Computed values

Formula, Symmetry, Case, Theory, Result
HfMoS5, No. 107, -, PBE, density of electronic states g(E) within roughly 0.2 eV on either side of the Fermi level 0.549 states/eV per atom
Pt2Si, No. 139, +3.6% biaxial strain parallel to (110), WC, density of electronic states g(E) within roughly 0.2 eV on either side of the Fermi level 0.272 states/eV per atom; mean magnitude of the group velocity on the Fermi surface 10.06 10⁵ m/s; strain energy per atom 51.88 meV per atom; mean in-plane stress (negative in compression) 13.99 GPa
TiPTe3, R-3, -, r2SCAN, density of electronic states g(E) within roughly 0.2 eV on either side of the Fermi level 0.350 states/eV per atom; spin polarisation near the Fermi level 23.29 %; maximum local spin moment 0.965 μB
CuAg2Sn, Fm-3m, -, rVV10, density of electronic states g(E) within roughly 0.2 eV on either side of the Fermi level 0.232 states/eV per atom; mean magnitude of the group velocity on the Fermi surface 11.27 10⁵ m/s